Computed values

r2SCAN gives a (101̄0) slab of TiLaGe₃ (#194) (outermost layer Ge, subsurface La) a displacement of surface germanium atoms away from the middle of the slab of 0.01 Å. r2SCAN+rVV10 with HSE06 band edges predicts that S vacancy in HgIn4P4S (R3m) (in the growth that favours it most) has a formation energy (EF = Eg/2) of 1.03 eV. r2SCAN+rVV10 gives a (101) slab of InCuSe₂ (#115) (outermost layer CuIn, subsurface Se and, on the other side, outermost layer Se, subsurface Se and CuIn) an avg. surface energy γs of 0.68 J/m^2 and a mean tensile surface stress averaged over in-plane directions of 0.6 N/m. r2SCAN with HSE06 band edges predicts that the point defect Pdᵢ in Si-I (growth conditions giving the lowest defect formation energy) (remark: further charges may be stable) has a charge-state +2 formation energy (EF at the VB maximum) of 2.15 eV, a charge-state +1 formation energy (EF at the VB maximum) of 1.98 eV and a charge-state 0 formation energy (EF at the VB maximum) of 1.80 eV. HSE06 predicts that the (100) surface of MgTiN2 (I41/amd) (ending in MgTiN2 over MgTiN2, from the bulk band edges) has an electron affinity of 3.72 eV. r2SCAN+rVV10 with HSE06 band edges gives the point defect Al(Te) in chalcopyrite AlLiTe₂ (remark: further charges may be stable) a zero-phonon line (ZPL) for electron capture at q = +1 of 1.72 eV, a reorganization energy for electron capture by the q = +1 defect of 0.59 eV, a mean energy of the phonons coupled to electron capture by a center of charge +1 of 21 meV, a classical activation energy for non-radiative electron capture by a centre of charge +1 of 0.53 eV, an Eem (radiative e⁻ capture, initial charge +1) of 1.12 eV and an emission bandwidth at 300 K for electron capture by a center of charge +1 of 0.42 eV. r2SCAN with HSE06 band edges gives the point defect Asᵢ in chalcopyrite ZnSiAs₂ (growth conditions giving the lowest defect formation energy) a charge-state +3 formation energy (EF at the VB maximum) of 3.17 eV, a charge-state +2 formation energy (EF at the VB maximum) of 2.87 eV, a charge-state +1 formation energy (EF at the VB maximum) of 2.72 eV, a charge-state 0 formation energy (EF at the VB maximum) of 3.49 eV, a charge-state -1 formation energy (EF at the VB maximum) of 4.55 eV and a charge-state -2 formation energy (EF at the VB maximum) of 7.02 eV. r2SCAN predicts that P migration by the vacancy mechanism in SiC (4H, on Si's site, paired with a vacancy of Si, charge -2, unpaired electrons: 1) (remark: this method missed its lab check) has a migration energy within the (0 0 1) plane of 3.36 eV. r2SCAN+rVV10 with HSE06 band edges gives Bi on Se's site in Ca2Bi2Se5 (P-3m1) (site 2d at 1/3 2/3 0.41) (remark: further charges may be stable) an E(3+/-) - E_VBM of 0.51 eV and an E_CBM - E(3+/-) of 0.93 eV. r2SCAN predicts that a (110) slab of Al₈Cr₄Dy (#139) (outermost layer half a layer of Cr, subsurface 2 Al) has a vacuum work function of 4.28 eV. r2SCAN with HSE06 band edges predicts that the point defect Sn(Sb) in GaIr₂Nb₂Sb (#122) (growth conditions giving the lowest defect formation energy) has a formation energy (EF = Eg/2) of 0.19 eV. r2SCAN+rVV10 predicts that the (100) surface of Ba3ScBi3 (P21/c) (ending in BaBi over Ba, from the bulk band edges) has a VBM depth below vacuum of 3.75 eV. r2SCAN+rVV10 predicts that a (001) slab of Hf₃Cu₂Tl₂Se₈ (#12) (outermost layer Se, subsurface Hf and Se) has a specific surface energy of 0.60 J/m^2. HSE06 gives the point defect Hᵢ in BiAl₂Sb (#122) an E(+/-) - E_VBM of 0.44 eV and an E_CBM - E(+/-) of 0.83 eV. r2SCAN+rVV10 predicts that Ta₃SIBr₆ (#156) has an E_exf of 18.9 meV/Å², an energy of exfoliation of 77 meV/atom, a vacuum potential jump across the isolated layer of 1.12 eV, an overall nucleus-to-nucleus thickness of the 2D sheet of 3.45 Å and a lattice strain on going from bulk to free-standing monolayer of 0.0 %. r2SCAN predicts that a (101̄2) slab of GaZnY (#194) (outermost layer ZnGa, subsurface 2 Y) has a half the trace of the surface stress tensor (tensile positive) of 1.0 N/m. r2SCAN gives a statistically disordered mixed crystal of Ti₀.₂₅Al₀.₇₅N (#186) an E_mix of 177.6 meV/atom, an alloy interaction parameter of 1.894 eV per shared site, a net spin moment ms of 0.03 Bohr magnetons per atom, a theoretical density of 3.54 g/cm³ and a departure of the cell volume from Vegard's law (positive if larger) of 1.8 %. HSE06 gives a (100) slab of Zr₂ZnAg₂F₁₄ (#12) (outermost layer AgF₃, subsurface Zr, from the bulk band edges) an electron affinity of 6.43 eV. r2SCAN+rVV10 with HSE06 band edges predicts that a vanadium-for-Mg substitution in CdMgTe₂ (#122) has an emission bandwidth at 300 K for electron capture by a center of charge +1 of 0.30 eV. r2SCAN gives an electron trapped by its own lattice distortion in PtMgLa₂O₆ (#14) an energy gain upon self-trapping of 0.91 eV, an energy level below the conduction band minimum of 2.07 eV, a lattice distortion energy of 1.16 eV and a hopping activation energy Ea of 0.49 eV. r2SCAN+rVV10 predicts that Al₂LiNaTe₄ (#121) has a volume of 31.6 Å3/atom. r2SCAN gives the (001) surface of V6MoMn (P4/mmm) (ending in VMo over 2 V and, on the other side, ending in 2 V over VMn) an avg. surface energy γs of 2.72 J/m^2 and a mean tensile surface stress averaged over in-plane directions of 2.4 N/m. r2SCAN+rVV10 gives a (101̄) slab of VBa₂Se₄ (#11) (outermost layer Ba, subsurface Se) a displacement of surface barium atoms away from the middle of the slab of -0.19 Å. r2SCAN with HSE06 band edges predicts that Ca3Al3NbSi2O14 (P321) has a p-type pinning level above the valence band edge of 1.92 eV. r2SCAN with HSE06 band edges gives the point defect Zr(La) in SnGa₅La₃O₁₄ (#150) (growth conditions giving the lowest defect formation energy) (remark: By its imaginary polar vibration the perfect crystal would distort at 0 K, and these numbers are for the undistorted form) a formation energy (EF = Eg/2) of 0.91 eV. HSE06 predicts that a (112̄) slab of VSnAgO₅ (#15) (outermost layer O, subsurface O and AgVO, from the bulk band edges) has a VBM depth below vacuum of 8.36 eV. r2SCAN predicts that a (100) slab of TbLiO₂ (#62) (outermost layer O, subsurface Tb) (remark: 4f levels left out) has an offset of occupied surface levels above the VB edge of 0.70 eV, an unoccupied surface-state position below the conduction band edge of 0.51 eV and a half the trace of the surface stress tensor (tensile positive) of -0.5 N/m. r2SCAN+rVV10 with HSE06 band edges predicts that the point defect N(S) in Ag₂GeTeS₂ (#44) (growth conditions giving the lowest defect formation energy) has a charge-state +1 formation energy (EF at the VB maximum) of 3.86 eV, a charge-state 0 formation energy (EF at the VB maximum) of 3.03 eV and a charge-state -1 formation energy (EF at the VB maximum) of 3.44 eV. r2SCAN+rVV10 predicts that Ti2AsTe2 (R-3m) has a calculated monolayer band gap of 0.00 eV. r2SCAN with HSE06 band edges predicts that the point defect P(S) in ternary skutterudite Ge₃Ir₂S₃ (#148) (Wyckoff site 18f, x = 0.05, y = 0.6, z = 0.1) has an E(0/-) - E_VBM of 0.01 eV and an E_CBM - E(0/-) of 1.58 eV. HSE06 predicts that a (001) slab of C₉H₈MnO₆ (#4) (outermost layer 2 H (out of C₂H₃), subsurface 2 C (out of C₂H), CH, C, H (out of C₂H), C₂H (out of C₂H₃) and CHO, from the bulk band edges) has an electron affinity of 1.41 eV. r2SCAN with HSE06 band edges predicts that the point defect K(Cs) in CsNO₂ (#152) has a number of unpaired electrons per defect of charge +1 of 1 and a number of unpaired electrons per defect of charge 0 of 0.00.